* chalcopyrite copper indium selenide (I$\bar{4}$2d, No. 122), substitutional Ni impurity at the Cu site, 10% Ni-doped: HSE (remark: doubtful) total magnetization of the cell 1 μ_B
* V3B4 (Immm), (010) surface, 4.5 Å film: HSE electronic density of states near the Fermi level (within about 0.2 eV) 0.367 states/eV per atom